Crystal & Symmetry & Theory & Remark & Result \\
\hline
scheelite SrWO$_{4}$ & I4$_{1}$/a & HSE06 & - & minimum direct CB1–CB2 splitting near the CBM (HSE06, up to 5 eV) 0.00 eV; larger of the electron and hole density-of-states effective masses (HSE06) 3.76 m_0 \\
MgIn$_{2}$SnAs$_{4}$ & I$\bar{4}$2m & HSE06 & - & minimum direct CB1–CB2 splitting near the CBM (HSE06, up to 5 eV) 1.15 eV \\
3R-AgGaO$_{2}$ & - & HSE06 & - & minimum direct CB1–CB2 splitting near the CBM (HSE06, up to 5 eV) 4.62 eV \\
orthorhombic MgGeN2 & Pna21 & HSE06 & - & minimum direct CB1–CB2 splitting near the CBM (HSE06, up to 5 eV) 2.31 eV \\
Ga$_{4}$SnSb$_{2}$Se & I$\bar{4}$2m & HSE06 & - & minimum direct CB1–CB2 splitting near the CBM (HSE06, up to 5 eV) 0.64 eV \\
kesterite-type Cu$_{2}$ZnSnS$_{4}$ & - & HSE06 & - & minimum direct CB1–CB2 splitting near the CBM (HSE06, up to 5 eV) 1.56 eV \\
NdZnSbO & P4/nmm & HSE06 & without spin-orbit coupling & minimum direct CB1–CB2 splitting near the CBM (HSE06, up to 5 eV) 0.76 eV \\
CuIn$_{2}$AsTe$_{2}$ & I$\bar{4}$m2 & HSE06 & - & minimum direct CB1–CB2 splitting near the CBM (HSE06, up to 5 eV) 1.36 eV \\